Calculated properties

According to r2SCAN shifted to the HSE06 gap, AuYOTe in Cmme has a calculated absorption onset energy minus bandgap of 0.79 eV, a direct-transition absorption onset at α = 10 × 10⁴ cm⁻¹ of 2.19 eV, a direct-transition absorption coefficient α(589 nm) of 8.5 per μm and a limiting efficiency of a 0.5-micrometre-thick solar cell based on the direct absorption spectrum of 14.5 %.

At the r2SCAN+rVV10 shifted to the HSE06 gap level, Pb2RaO2Te in P21/m shows a calculated absorption onset energy minus bandgap of 0.27 eV, a direct-transition absorption onset at α = 10 × 10⁴ cm⁻¹ of 2.69 eV, a direct-transition absorption coefficient α(589 nm) of 0.00 per μm and a limiting efficiency of a 0.5-micrometre-thick solar cell based on the direct absorption spectrum of 12.4 %.

According to r2SCAN+rVV10 shifted to the HSE06 gap, HfY3Rb3Se8 in R-3m has a calculated absorption onset energy minus bandgap of 0.41 eV, a direct-transition absorption onset at α = 10 × 10⁴ cm⁻¹ of 3.34 eV, a direct-transition absorption coefficient α(589 nm) of 0.00 per μm and a limiting efficiency of a 0.5-micrometre-thick solar cell based on the direct absorption spectrum of 7.8 %.

At the r2SCAN+rVV10 shifted to the HSE06 gap level, Sn2OBr2 in C2/m shows a calculated absorption onset energy minus bandgap of 0.21 eV, a direct-transition absorption onset at α = 10 × 10⁴ cm⁻¹ of 2.66 eV, a direct-transition absorption coefficient α(589 nm) of 0.00 per μm and a limiting efficiency of a 0.5-micrometre-thick solar cell based on the direct absorption spectrum of 13.8 %.

At the r2SCAN+rVV10 shifted to the HSE06 gap level, CsLiTcI6 in P312 shows a calculated absorption onset energy minus bandgap of 0.02 eV, a direct-transition absorption onset at α = 10 × 10⁴ cm⁻¹ of 2.15 eV, a direct-transition absorption coefficient α(589 nm) of 6.7 per μm and a limiting efficiency of a 0.5-micrometre-thick solar cell based on the direct absorption spectrum of 21.7 %.

At the r2SCAN shifted to the HSE06 gap level, Pd2CsF5 in Imma shows a calculated absorption onset energy minus bandgap of 0.14 eV, a direct-transition absorption onset at α = 10 × 10⁴ cm⁻¹ of 3.80 eV, a direct-transition absorption coefficient α(589 nm) of 0.00 per μm and a limiting efficiency of a 0.5-micrometre-thick solar cell based on the direct absorption spectrum of 7.0 %.

At the r2SCAN+rVV10 shifted to the HSE06 gap level, HgZnSeS in R3m shows a calculated absorption onset energy minus bandgap of 0.04 eV, a direct-transition absorption onset at α = 10 × 10⁴ cm⁻¹ of 2.58 eV, a direct-transition absorption coefficient α(589 nm) of 7.2 per μm and a limiting efficiency of a 0.5-micrometre-thick solar cell based on the direct absorption spectrum of 31.5 %.

According to r2SCAN+rVV10 shifted to the HSE06 gap, Rb2KUSe4 in P2/m has a calculated absorption onset energy minus bandgap of 0.32 eV, a direct-transition absorption onset at α = 10 × 10⁴ cm⁻¹ of 2.55 eV, a direct-transition absorption coefficient α(589 nm) of 3.1 per μm and a limiting efficiency of a 0.5-micrometre-thick solar cell based on the direct absorption spectrum of 18.9 %.

According to r2SCAN shifted to the HSE06 gap, RuSi4P4 in P1 has a calculated absorption onset energy minus bandgap of 0.31 eV, a direct-transition absorption onset at α = 10 × 10⁴ cm⁻¹ of 2.84 eV, a direct-transition absorption coefficient α(589 nm) of 0.00 per μm and a limiting efficiency of a 0.5-micrometre-thick solar cell based on the direct absorption spectrum of 10.4 %.

According to r2SCAN shifted to the HSE06 gap, CaYbGe2N4 in I-4 has a calculated absorption onset energy minus bandgap of 0.23 eV, a direct-transition absorption onset at α = 10 × 10⁴ cm⁻¹ of 3.19 eV, a direct-transition absorption coefficient α(589 nm) of 0.64 per μm and a limiting efficiency of a 0.5-micrometre-thick solar cell based on the direct absorption spectrum of 16.9 %.

At the r2SCAN+U shifted to the HSE06 gap level, VTaCa2O6 in P-1 shows a calculated absorption onset energy minus bandgap of 1.84 eV, a direct-transition absorption onset at α = 10 × 10⁴ cm⁻¹ of 4.38 eV, a direct-transition absorption coefficient α(589 nm) of 0.00 per μm and a limiting efficiency of a 0.5-micrometre-thick solar cell based on the direct absorption spectrum of 3.9 %.

At the r2SCAN shifted to the HSE06 gap level, PdCaF5 in Immm shows a calculated absorption onset energy minus bandgap of 0.27 eV, a direct-transition absorption onset at α = 10 × 10⁴ cm⁻¹ of 2.53 eV, a direct-transition absorption coefficient α(589 nm) of 0.00 per μm and a limiting efficiency of a 0.5-micrometre-thick solar cell based on the direct absorption spectrum of 11.7 %.

According to r2SCAN+rVV10 shifted to the HSE06 gap, CdLiFrSe2 in I-4m2 has a calculated absorption onset energy minus bandgap of 0.06 eV, a direct-transition absorption onset at α = 10 × 10⁴ cm⁻¹ of 3.64 eV, a direct-transition absorption coefficient α(589 nm) of 0.00 per μm and a limiting efficiency of a 0.5-micrometre-thick solar cell based on the direct absorption spectrum of 11.8 %.

According to r2SCAN+rVV10 shifted to the HSE06 gap, NpY3K4S8 in R-3m has a calculated absorption onset energy minus bandgap of 0.04 eV, a direct-transition absorption onset at α = 10 × 10⁴ cm⁻¹ of 3.24 eV, a direct-transition absorption coefficient α(589 nm) of 3.1 per μm and a limiting efficiency of a 0.5-micrometre-thick solar cell based on the direct absorption spectrum of 23.6 %.

According to r2SCAN+rVV10 shifted to the HSE06 gap, C14H15Cl2HgN3 in P-1 has a calculated absorption onset energy minus bandgap of 0.04 eV, a direct-transition absorption onset at α = 10 × 10⁴ cm⁻¹ of 2.55 eV, a direct-transition absorption coefficient α(589 nm) of 0.00 per μm and a limiting efficiency of a 0.5-micrometre-thick solar cell based on the direct absorption spectrum of 11.4 %.

According to r2SCAN+U shifted to the HSE06 gap, alpha-Sr2VO4 in I4/mmm has a calculated absorption onset energy minus bandgap of 2.02 eV, a direct-transition absorption onset at α = 10 × 10⁴ cm⁻¹ of 4.53 eV, a direct-transition absorption coefficient α(589 nm) of 0.00 per μm and a limiting efficiency of a 0.5-micrometre-thick solar cell based on the direct absorption spectrum of 1.8 %.